1. fcc metallic silver, (110) slab, 7.1 Å film: SCC-DFTB (tight binding) surface energy σ 1.26 J m⁻²; vs experiment: Ag (Fm-3m): mean surface energy 1.14 J/m² (crystal-vapor)
2. WSiC2 (P63mc), (11-20) surface, 7.7 Å film: DFT (PBE) (remark: doubtful: it includes the strain energy of another functional's geometry) surface energy σ 1.94 J m⁻²